First-principles data

[the Bethe-Salpeter equation (on r2SCAN's bands)] Cs2InGaF6 [Fm-3m], gap: HSE06: BSE binding energy of the lowest singlet exciton = 1.115 eV, energy of the first bright exciton relative to the lowest singlet exciton = 0.000 meV, splitting between the lowest singlet and the first non-dark singlet = 0.000 meV, total oscillator strength of the first bright excitonic transition = 12.89 per nm³, oscillator strength of the first bright exciton along its strongest polarization direction = 12.9 per nm³, singlet–triplet energy gap ΔE_ST = 1550.0 meV
[the Bethe-Salpeter equation (on r2SCAN's bands)] K15N16O16ClF32 [P1]: BSE binding energy of the lowest singlet exciton = 2.500 eV, singlet–triplet energy gap ΔE_ST = 1356.1 meV
[the Bethe-Salpeter equation (on r2SCAN's bands)] Pb2HfO4 [P42/mbc], gap: HSE06: BSE binding energy of the lowest singlet exciton = 0.309 eV, energy of the first bright exciton relative to the lowest singlet exciton = 183 meV, splitting between the lowest singlet and the first non-dark singlet = 183 meV, total oscillator strength of the first bright excitonic transition = 0.94 per nm³, oscillator strength of the first bright exciton along its strongest polarization direction = 2.8 per nm³, singlet–triplet energy gap ΔE_ST = 104.8 meV
[the Bethe-Salpeter equation (on r2SCAN's bands)] Li2Mg22N7F25 [P4/mmm], gap: HSE06: BSE binding energy of the lowest singlet exciton = 0.810 eV, total oscillator strength of the first bright excitonic transition = 0.54 per nm³, oscillator strength of the first bright exciton along its strongest polarization direction = 0.8 per nm³, singlet–triplet energy gap ΔE_ST = 76.1 meV
[the Bethe-Salpeter equation (on r2SCAN's bands)] Na2Sr4(O2)5 [P21/c], gap: G0W0: BSE binding energy of the lowest singlet exciton = 2.327 eV, splitting between the lowest singlet and the first non-dark singlet = 31 meV, singlet–triplet energy gap ΔE_ST = 1043.9 meV
[the Bethe-Salpeter equation (on r2SCAN's bands)] PbLu15W7TcO48 [P1]: BSE binding energy of the lowest singlet exciton = 0.836 eV, singlet–triplet energy gap ΔE_ST = 254.4 meV
[the Bethe-Salpeter equation (on r2SCAN's bands)] PbTiSnO6 [P21/c], gap: HSE06: BSE binding energy of the lowest singlet exciton = 0.165 eV, energy of the first bright exciton relative to the lowest singlet exciton = 145 meV, splitting between the lowest singlet and the first non-dark singlet = 145 meV
[the Bethe-Salpeter equation (on r2SCAN's bands)] alpha-quartz-type GaAsO4 [P3121], gap: G0W0: BSE binding energy of the lowest singlet exciton = 0.822 eV, splitting between the lowest singlet and the first non-dark singlet = 0.000 meV, singlet–triplet energy gap ΔE_ST = 345.8 meV
[the Bethe-Salpeter equation (on r2SCAN's bands)] BaBiO2(IO3) [Cmc21]: BSE binding energy of the lowest singlet exciton = 0.624 eV, splitting between the lowest singlet and the first non-dark singlet = 0.000 meV, singlet–triplet energy gap ΔE_ST = 231.8 meV
[the Bethe-Salpeter equation (on r2SCAN's bands)] RbAuO2 [Cmcm], gap: G0W0: BSE binding energy of the lowest singlet exciton = 2.108 eV, splitting between the lowest singlet and the first non-dark singlet = 767 meV, singlet–triplet energy gap ΔE_ST = 437.6 meV
[the Bethe-Salpeter equation (on r2SCAN's bands)] Ra2CdO3 [Cmc21], gap: HSE06: BSE binding energy of the lowest singlet exciton = 0.264 eV, energy of the first bright exciton relative to the lowest singlet exciton = 259 meV, splitting between the lowest singlet and the first non-dark singlet = 0.000 meV, singlet–triplet energy gap ΔE_ST = 78.8 meV
[the Bethe-Salpeter equation (on r2SCAN's bands)] TlAsO3 [R-3], gap: HSE06: BSE binding energy of the lowest singlet exciton = 0.228 eV, energy of the first bright exciton relative to the lowest singlet exciton = 0.000 meV, splitting between the lowest singlet and the first non-dark singlet = 0.000 meV, total oscillator strength of the first bright excitonic transition = 0.41 per nm³, oscillator strength of the first bright exciton along its strongest polarization direction = 1.2 per nm³, singlet–triplet energy gap ΔE_ST = 27.9 meV
[the Bethe-Salpeter equation (on r2SCAN's bands)] Ba2Mo2O4(OH)F7 [P1], gap: G0W0: BSE binding energy of the lowest singlet exciton = 3.021 eV, splitting between the lowest singlet and the first non-dark singlet = 943 meV, singlet–triplet energy gap ΔE_ST = 267.5 meV
[the Bethe-Salpeter equation (on r2SCAN's bands)] AgVOF4 [P21/c], gap: HSE06: BSE binding energy of the lowest singlet exciton = 1.273 eV, splitting between the lowest singlet and the first non-dark singlet = 0.000 meV, singlet–triplet energy gap ΔE_ST = 72.8 meV
[the Bethe-Salpeter equation (on r2SCAN's bands)] Ba7Ti32TeO72 [Amm2], gap: HSE06: BSE binding energy of the lowest singlet exciton = 0.589 eV, singlet–triplet energy gap ΔE_ST = 6.4 meV
[the Bethe-Salpeter equation (on r2SCAN's bands)] Zn8Be8Ge15RuN32 [P-4]: BSE binding energy of the lowest singlet exciton = 1.359 eV, singlet–triplet energy gap ΔE_ST = 329.6 meV
[the Bethe-Salpeter equation (on r2SCAN's bands)] BaSrZnTeO6 [F-43m], gap: HSE06: BSE binding energy of the lowest singlet exciton = 0.215 eV, splitting between the lowest singlet and the first non-dark singlet = 215 meV
[the Bethe-Salpeter equation (on r2SCAN's bands)] Li6TeS2 [Immm]: BSE binding energy of the lowest singlet exciton = 0.283 eV, splitting between the lowest singlet and the first non-dark singlet = 0.000 meV
[the Bethe-Salpeter equation (on r2SCAN's bands)] Zn3(BO3)2 [R3c]: BSE binding energy of the lowest singlet exciton = 0.479 eV, splitting between the lowest singlet and the first non-dark singlet = 479 meV
[the Bethe-Salpeter equation (on r2SCAN's bands)] Cs8Hf2Zr2Ti11GeO35Te [P1], gap: G0W0: BSE binding energy of the lowest singlet exciton = 1.260 eV, splitting between the lowest singlet and the first non-dark singlet = 116 meV, singlet–triplet energy gap ΔE_ST = 60.6 meV
[the Bethe-Salpeter equation (on r2SCAN's bands)] In3GaO6 [R-3]: BSE binding energy of the lowest singlet exciton = 0.185 eV, splitting between the lowest singlet and the first non-dark singlet = 185 meV, singlet–triplet energy gap ΔE_ST = 7.7 meV